Simulation summary

crystal & space group & method & calculated least direct gap [eV] \\
\hline
chalcopyrite CuBTe$_2$ & - & DFT-HSE06 & 1.93 \\
LiGaGe$_2$Si$_5$As$_2$ & P3m1, trigonal & DFT-HSE06 & 0.16 \\
Y$_3$Ga$_3$Al$_2$O$_{12}$ garnet & - & DFT-HSE06 & 5.74 \\
CsPbP & P6$_3$mc, hexagonal & DFT-HSE06 & 0.98 \\